DFT results

r²SCAN predicts that a neutral Ti-on-Rh antisite in Ti2CrRh (P4/mmm) (32-atom cell, from the pure elements) has a defect formation energy of 2.30 eV.
DFT-LDA predicts that neutral V_{Cu} (site 3 of 3) in intermetallic Ti4Cu3Al (P4mm) (32-atom cell, μ_i = μ_i(pure element)) (remark: doubtful: it includes the strain energy of another functional's geometry) has a defect formation energy of 1.60 eV.